Computed values

tetragonal AlTaO4 [I-4m2, no. 119]; PBE0; calculated smallest direct gap: 4.749 eV
orthorhombic HfZr2NbO8 [Pmm2, no. 25], uniaxial [100] strain of +1.5%; SCAN (remark: doubtful); density of states within about 0.4 eV of the Fermi level: 0.254 states/eV per atom
TcO2 [I41/amd]; DFT (PBE); calculated band gap: 0.00 eV
trigonal PtSnSe4 [P-3m1, no. 164]; DFT (LDA) (remark: doubtful: it includes the strain energy of another functional's geometry); formation energy: -0.36 eV per atom
orthorhombic InB5N3P3 [Amm2, no. 38]; PBE+D3(BJ); lowest optical phonon at the zone centre (negative if imaginary): -250.5 cm⁻¹
bixbyite In2O3 [Ia-3, no. 206], (001)-plane biaxial strain: -3%; DFT (PBEsol); mean in-plane stress, positive in tension: -7.702 GPa
orthorhombic Sn3SiGe2 [Imm2, no. 44], (001)-plane biaxial strain: +2%; DFT (LDA); energy relative to the unstrained cell: 6.388 meV/atom; mean in-plane stress, positive in tension: 1.845 GPa
tetragonal CdCuO2 [P4/mmm, no. 123]; DFT (LDA); formation energy: -0.89 eV per atom
orthorhombic ordered Sn0.25Ge0.75O2 [Cmmm, no. 65]; revPBE+D3(BJ); calculated smallest direct gap: 1.047 eV
trigonal MnZnOS [P3m1, no. 156], uniaxial [0001] strain of -0.75%; DFT (PBE); lattice constant a: 3.656 Å; lattice constant c: 5.774 Å; density: 4.184 g/cm³; mean distance to the nearest neighbour: 2.112 Å; shortest distance from Mn to its first shell of neighbours: 2.155 Å; longest distance from Mn to its first shell of neighbours: 2.155 Å
HfZrSn2Se8, nanosheet, constrained to the HfZrSn2S8 lattice; DFT (PBEsol); hole mass (harmonic mean over directions): 0.225 m_e
HfSn3S8 [R-3m], -0.5% uniaxial strain along [1-100]; PET-OMat-S+D3(BJ) (machine-learned potential); energy relative to the unstrained cell: 0.105 meV/atom; uniaxial stress, positive in tension: -0.322 GPa